Simulation summary

We ran r2SCAN on CdTc2O4 in Fd-3m and found that its calculated energy band gap is 0.00 eV.

When CuMo2Cl7 in P-1 is calculated with r2SCAN, the calculated energy band gap is 1.71 eV.

We ran r2SCAN on Y2MnCo3 in Pmna and found that its calculated energy band gap is 0.00 eV.

When KCuMoS4 in I-4 is calculated with an optimally tuned hybrid with spin-orbit coupling, the calculated energy band gap is 2.19 eV.